When ZrCuAl (No. 187) is calculated with WC (remark: doubtful: it includes the strain energy of another functional's geometry), the enthalpy of formation is -0.4 eV atom⁻¹.